Computed values

r2SCAN+rVV10 run on C10H8N6 [P2_1] finished: C 2p orbital occupancy per atom = 2.7, mean energy of the filled carbon 2p states measured from the valence band edge = -4.94 eV, H 1s orbital occupancy per atom = 0.7, mean energy of the filled hydrogen 1s states measured from the valence band edge = -6.41 eV, N 2p orbital occupancy per atom = 3.3, mean energy of the filled nitrogen 2p states measured from the valence band edge = -4.65 eV
r2SCAN+rVV10 run on CsSb4Cl13 [I-4] finished: Cs 5p orbital occupancy per atom = 6.0, mean energy of the filled cesium 5p states measured from the valence band edge = -6.17 eV, Sb 5s orbital occupancy per atom = 1.9, mean energy of the filled antimony 5s states measured from the valence band edge = -6.80 eV, Sb 5p orbital occupancy per atom = 2.0, Cl 3p orbital occupancy per atom = 5.4
r2SCAN run on TiNbNi14 [P4/mmm] finished: Ti 3d orbital occupancy per atom = 2.9, occupied Ti 3d band center relative to the Fermi level = -2.82 eV, Nb 4d orbital occupancy per atom = 4.4, occupied Nb 4d band center relative to the Fermi level = -3.56 eV, Ni 3d orbital occupancy per atom = 8.8, occupied Ni 3d band center relative to the Fermi level = -2.22 eV
r2SCAN run on scandium zirconium titanium arsenide ScZrTi2As2 [I4mm] finished: Sc 3d orbital occupancy per atom = 2.0, occupied Sc 3d band center relative to the Fermi level = -1.94 eV, Zr 4d orbital occupancy per atom = 3.3, occupied Zr 4d band center relative to the Fermi level = -2.14 eV, Ti 3d orbital occupancy per atom = 3.0, occupied Ti 3d band center relative to the Fermi level = -1.63 eV